[optB88-vdW//r2SCAN+rVV10] bare (111) face of copper, reaction C2H2N3* + H2 → triazole + H* at a full inhibitor layer of 1,2,4-triazole (bound by triazole → C2H2N3* + ½ H2; 5.4 per nm²), lateral cell area: 1.48 nm² (remark: r2SCAN+rVV10 missed its lab check on layers' densities and losses; a higher saddle may lie on the way; a lower path may exist; an unconfirmed saddle): ΔETS (vs. separated reactants) = 0.96 eV, largest Ea from a path minimum = 0.66 eV
[transition-state theory on rev-vdW-DF2//r2SCAN+rVV10] a-HfO2 slab with 6.7 surface OH per nm², reaction O-H* + HfCpCl3 → O-Hf(C5H5)Cl2* + HCl (HfCpCl3 = trichloro(cyclopentadienyl)hafnium) at a full inhibitor layer of aniline (bound by aniline + OH* → C6H6N* + H2O; 4.2 per nm²), less one molecule per cell,, 10 Pa gas pressure, 1.19 nm² cell (remark: not checked against measurements; from a constrained structure, not a true saddle; one patch of a glass that a learned potential made; the true top may be higher; with estimated vibrations): log10(k/s⁻¹) from the adsorbed state at 250 °C = 1.0
[transition-state theory on r2SCAN+rVV10] TiN(111) surface with a full O monolayer at bulk-continuation N sites, one in three O present as O-H, reaction O-H* + Ru(C6H6)(chd) → O-Ru(chd)(C6H6·H)* (Ru(C6H6)(chd) = (benzene)(1,3-cyclohexadiene)ruthenium), 10 Pa gas pressure, 0.93 nm² cell (remark: this method missed its lab check on sticking probabilities; the product can fall back, so it assumes a further step that takes 1 s; with estimated vibrations): log10 of the net turnover frequency in s⁻¹ at 150 °C, neglecting competing reactions = -24.2, log10 of the net turnover frequency in s⁻¹ at 250 °C, neglecting competing reactions = -22.4, log10 of the net turnover frequency in s⁻¹ at 350 °C, neglecting competing reactions = -21.1, log10 of the net turnover frequency in s⁻¹ at 450 °C, neglecting competing reactions = -20.2
[transition-state theory on optB88-vdW//r2SCAN+rVV10] amorphous Si3N4 with 4.3×10¹⁴ cm⁻² NH2 and 4.3×10¹⁴ cm⁻² NH, reaction N-H* + Hf(NMe2)4 → N-Hf(NMe2)3* + HNMe2 (Hf(NMe2)4 = tetrakis(dimethylamido)hafnium) at a full inhibitor layer of octylphosphonic acid (bound by OctPO3H2 + NH2* → PC8H18O3* + NH3; 4.3 per nm²), less one molecule per cell,, 10 Pa gas pressure, 1.16 nm² cell (remark: not checked against measurements; from a constrained structure, not a true saddle; its edge-sharing tetrahedra may be unusually reactive; one patch of a glass that a learned potential made; the final products' energy is unknown; the reference layer relaxed to a lower form; the slab has a lower form; with estimated vibrations): log10 of the net turnover frequency in s⁻¹ at 150 °C, neglecting competing reactions = -62.0, log10 of the net turnover frequency in s⁻¹ at 250 °C, neglecting competing reactions = -51.4, log10 of the net turnover frequency in s⁻¹ at 350 °C, neglecting competing reactions = -44.2